DFT results

| formula | space group | case | theory | work function [eV] |
|---|---|---|---|---|
| Zr4N5 | C2/m | (101) surface | PBEsol | 3.17 |
| TiCoB4 | Pbam | (211) surface, no spin | r2SCAN | 4.87 |
| niobium indium antimonide Nb$_6$InSb | Pm$\bar{3}$, #200 | (111) slab | r2SCAN | 3.81 |
| Ni2RhIr2 | Immm | (110) surface | r2SCAN | 5.20 |
| B11 TiCu | - | (110) slab | r2SCAN | 4.46 |
| Sb2As | P-3m1 | (01-12) surface | r2SCAN+rVV10 | 4.35 |
| barium aluminum germanide BaAl$_2$Ge$_2$ | I4/mmm, #139 | (001) slab | r2SCAN | 1.42 |
| platinum boride PtB | P6$_3$/mmc, #194 | (10$\bar{1}$1) slab | r2SCAN | 5.46 |
| Nb$_3$CN | Fddd, #70 | (100) slab | r2SCAN | 3.61 |
| NbMo intermetallic | Pm$\bar{3}$m, #221 | (310) slab | r2SCAN | 3.73 |
| barium germanide BaGe$_3$ | P6$_3$/mmc, #194 | (10$\bar{1}$1) slab | r2SCAN | 3.57 |
| MoZn$_2$ intermetallic | P6$_3$/mmc, #194 | (21$\bar{3}$0) slab | PBEsol | 4.31 |